DFT results

r2SCAN+rVV10 run on maslovite (BiPtTe) finished: solar absorptivity of a planar surface = 45 %, ω_p,mid/ω_p,max (principal values) = 1